Simulation summary

Q: What does r2SCAN meta-GGA give for the (100) Pt<sub>2</sub>Er surface (#227)?
A: The vacuum work function is 3.7 eV.

Q: What does r2SCAN+rVV10 give for the (21-32) surface of NbMo2Tc3 (P-3m1)?
A: The vacuum work function is 4.2 eV.

Q: What does r2SCAN+rVV10 give for the (110) AgGe<sub>2</sub>P<sub>3</sub> surface (#36)?
A: The vacuum work function is 4.9 eV.

Task: estimate the r2SCAN meta-GGA result for the (130) ZnPdSc surface (#63).
Answer: vacuum work function 3.8 eV

Task: estimate the GGA-PBEsol result for the (130) elemental gallium surface (#58).
Answer: vacuum work function 4.2 eV
As measured, Ga (Cmce) has a work function of 4.32 eV (polycrystal, photoelectric effect).

Task: estimate the r2SCAN meta-GGA result for the (13-3) Co<sub>3</sub>CuO<sub>6</sub> surface (#12).
Answer: vacuum work function 6.0 eV

Q: What does r2SCAN meta-GGA give for the (321) InTlCa<sub>2</sub> surface (#225)?
A: The vacuum work function is 3.2 eV.

Task: estimate the r2SCAN meta-GGA result for the (11-26) Mo<sub>2</sub>Nb<sub>3</sub>B<sub>12</sub> surface (#166).
Answer: vacuum work function 4.6 eV

Task: estimate the r2SCAN meta-GGA result for the (1-10) surface of TaFe2Ru9Ga2Al4 (P-1).
Answer: vacuum work function 4.5 eV

Q: What does GGA-PBEsol give for the (0001) surface of Hf2Ti3RhSb3 (P63/mcm)?
A: The vacuum work function is 3.7 eV.

Task: estimate the r2SCAN meta-GGA result for the (130) TiHfO surface (#65).
Answer: vacuum work function 3.5 eV

Task: estimate the r2SCAN meta-GGA result for the (011) Al<sub>5</sub>Ti surface (#10).
Answer: vacuum work function 4.3 eV

Q: What does r2SCAN meta-GGA give for the (321) surface of LiMg4Cd2Ga (I4/mcm)?
A: The vacuum work function is 3.7 eV.

Task: estimate the r2SCAN meta-GGA result for the (10-2) FeMn<sub>2</sub>C surface (#14).
Answer: vacuum work function 3.8 eV

Task: estimate the r2SCAN meta-GGA result for the (10-13) Ni<sub>2</sub>CoMn<sub>3</sub> surface (#164).
Answer: vacuum work function 4.2 eV

Q: What does GGA-PBEsol give for the (001) Nb<sub>3</sub>TiO surface (#129)?
A: The vacuum work function is 2.8 eV.

Task: estimate the r2SCAN meta-GGA result for the (10-14) surface of HoTaC2 (R-3m).
Answer: vacuum work function 3.8 eV

Q: What does r2SCAN meta-GGA give for the (131) Re<sub>2</sub>Ta<sub>3</sub>B<sub>2</sub> surface (#65)?
A: The vacuum work function is 4.3 eV.

Q: What does r2SCAN meta-GGA give for the (131) C49 titanium disilicide surface?
A: The vacuum work function is 4.5 eV.
When TiSi2 (Fddd) is measured, the work function is 3.95 eV.

Q: What does r2SCAN+rVV10 give for the (21-30) MgLi<sub>2</sub>B<sub>3</sub> surface (#194)?
A: The vacuum work function is 3.2 eV.

Task: estimate the r2SCAN meta-GGA result for the (111) manganese monoboride surface (#63).
Answer: vacuum work function 4.8 eV

Task: estimate the r2SCAN meta-GGA result for the (11-20) Al<sub>3</sub>Mg surface (#156).
Answer: vacuum work function 4.2 eV

Task: estimate the r2SCAN meta-GGA result for the (116) Ni<sub>2</sub>Fe surface (#141).
Answer: vacuum work function 5.0 eV

Q: What does r2SCAN meta-GGA give for the (20-21) molybdenum tetraboride surface (#194)?
A: The vacuum work function is 5.2 eV.

Task: estimate the r2SCAN meta-GGA result for the (111) Mg<sub>2</sub>YSi<sub>2</sub> surface (#123).
Answer: vacuum work function 3.8 eV

Task: estimate the r2SCAN meta-GGA result for the (20-23) platinum monosulfide surface (#180).
Answer: vacuum work function 5.5 eV

Q: What does r2SCAN meta-GGA give for the (10-10) surface of ZrAg2 (P6/mmm)?
A: The vacuum work function is 4.5 eV.

Q: What does r2SCAN meta-GGA give for the (010) Ga<sub>5</sub>Ta<sub>10</sub>GeC<sub>2</sub> surface (#38)?
A: The vacuum work function is 4.8 eV.

Task: estimate the r2SCAN meta-GGA result for the (011) ordered LiIn<sub>0.5</sub>Al<sub>0.5</sub> surface (#51).
Answer: vacuum work function 3.2 eV

Q: What does r2SCAN meta-GGA give for the (001) surface of Ti5VC4 (C2/m)?
A: The vacuum work function is 3.3 eV.

Task: estimate the r2SCAN meta-GGA result for the (21-30) Ga<sub>4</sub>MgLi<sub>2</sub> surface (#194).
Answer: vacuum work function 3.7 eV

Q: What does r2SCAN meta-GGA give for the (10-16) Ti<sub>5</sub>GeN<sub>4</sub> surface (#194)?
A: The vacuum work function is 4.0 eV.